DFT results

- La-Au-Zn-Sn compound La$_{2}$Au$_{3}$ZnSn$_{4}$ [P-4m2]: r2SCAN meta-GGA CIE L* 80, CIELAB a* 0.00, b* 0.00, chroma C* 0.00
- Pd-Al-Sn compound Pd$_{9}$Al$_{2}$Sn [P4/mmm]: r2SCAN meta-GGA CIE L* 84, CIELAB a* -1, b* 2, chroma C* 2
- ordered Zr$_{0.75}$Ti$_{0.25}$ [Imm2]: r2SCAN meta-GGA CIE L* 83, CIELAB a* 1, b* 2, chroma C* 2
- Sr-Ca compound SrCa$_{2}$ [I4/mmm]: r2SCAN meta-GGA CIE L* 90, CIELAB a* -3, b* 8, chroma C* 9
- Ca-Ru-In compound CaRuIn$_{4}$ [Cmcm]: r2SCAN meta-GGA CIE L* 82, CIELAB a* 0.00, b* 3, chroma C* 3
- strontium gallium germanide (Sr$_{2}$GaGe$_{3}$) [Cm]: r2SCAN meta-GGA CIE L* 70, CIELAB a* 0.00, b* -4, chroma C* 4
- Ca-Al compound Ca$_{5}$Al$_{2}$ [R-3m]: r2SCAN meta-GGA CIE L* 78, CIELAB a* -4, b* 8, chroma C* 9
- La2Ga3Si2 [C2/m]: r2SCAN meta-GGA CIE L* 82, CIELAB a* -2, b* 2, chroma C* 3
- thallium magnesium bromide (Tl$_{5}$Mg$_{3}$Br$_{12}$) [P-62m]: r2SCAN+rVV10 CIE L* 41, CIELAB a* -2, b* -4, chroma C* 5
- Y-Sc-Ga-Al compound YScGaAl [F-43m]: r2SCAN meta-GGA CIE L* 81, CIELAB a* -1, b* 1, chroma C* 1
- Zr-Pt-Al compound ZrPt$_{2}$Al$_{4}$ [Pnma]: r2SCAN meta-GGA CIE L* 76, CIELAB a* 0.00, b* 0.00, chroma C* 0.00
- lanthanum rhodium gold carbide (La$_{2}$RhAuC) [P4/mmm]: r2SCAN meta-GGA CIE L* 79, CIELAB a* -4, b* 8, chroma C* 8
- Ag-Zn compound Ag$_{3}$Zn$_{4}$ [Immm]: r2SCAN meta-GGA CIE L* 88, CIELAB a* 0.00, b* 3, chroma C* 3
- RbNaN4 [I41/amd]: r2SCAN meta-GGA CIE L* 73, CIELAB a* 7, b* 102, chroma C* 102
- Y-Cu-Sn compound Y$_{2}$CuSn$_{3}$ [Fmmm]: r2SCAN meta-GGA CIE L* 80, CIELAB a* 1, b* 5, chroma C* 5
- zirconium niobium boride (Zr$_{2}$NbB$_{6}$) [P6/mmm]: r2SCAN meta-GGA CIE L* 76, CIELAB a* -1, b* 1, chroma C* 1
- Nb-Ru-Ir compound Nb$_{3}$Ru$_{3}$Ir$_{2}$ [Pmmm]: r2SCAN meta-GGA CIE L* 81, CIELAB a* 1, b* -3, chroma C* 3
- Co-Pd-Pt compound CoPd$_{2}$Pt [P4mm]: r2SCAN meta-GGA CIE L* 87, CIELAB a* 1, b* 3, chroma C* 4
- Mg11Rh2 [I-43m]: r2SCAN meta-GGA CIE L* 85, CIELAB a* -1, b* -1, chroma C* 2
- Ta-V-Mo compound Ta$_{5}$VMo$_{6}$ [Immm]: r2SCAN meta-GGA CIE L* 78, CIELAB a* 1, b* 0.00, chroma C* 1
- Fe4Ni3 [P6/mmm]: r2SCAN meta-GGA CIE L* 82, CIELAB a* 2, b* -3, chroma C* 4
- yttrium nickel iridium phosphide (Y$_{2}$Ni$_{3}$IrP$_{4}$) [P-4m2]: r2SCAN meta-GGA CIE L* 76, CIELAB a* -1, b* -1, chroma C* 1
- Li$_{2}$Mg$_{2}$PdCuSn$_{2}$ [P-4m2]: r2SCAN meta-GGA CIE L* 74, CIELAB a* -3, b* -12, chroma C* 12
- calcium nickel gallium boride (Ca$_{3}$Ni$_{6}$GaB$_{2}$) [R-3m]: r2SCAN meta-GGA CIE L* 76, CIELAB a* 2, b* 5, chroma C* 5
- Ca-Pd-Au compound CaPd$_{5}$Au$_{7}$ [Imm2]: r2SCAN meta-GGA CIE L* 78, CIELAB a* 2, b* 2, chroma C* 3
- La-Cu-Au compound La$_{3}$Cu$_{2}$Au [P-3m1]: r2SCAN meta-GGA CIE L* 79, CIELAB a* -8, b* 6, chroma C* 10
- ScNiB3 [Cmcm]: r2SCAN meta-GGA CIE L* 77, CIELAB a* 0.00, b* 6, chroma C* 6
- Hf-Al-Sn compound Hf$_{12}$Al$_{3}$Sn [P4/mmm]: r2SCAN meta-GGA CIE L* 81, CIELAB a* -1, b* 3, chroma C* 4
- ErCo3B2 [P6/mmm]: r2SCAN meta-GGA CIE L* 77, CIELAB a* 2, b* 5, chroma C* 5
- ZrTa2P [Cmcm]: r2SCAN meta-GGA CIE L* 76, CIELAB a* 2, b* 2, chroma C* 3
- ε-NiIn [P6/mmm]: r2SCAN meta-GGA CIE L* 79, CIELAB a* 1, b* 10, chroma C* 10
- lanthanum yttrium zirconium phosphide (La$_{2}$YZrP$_{4}$) [P2/m]: r2SCAN meta-GGA CIE L* 68, CIELAB a* -1, b* 0.00, chroma C* 1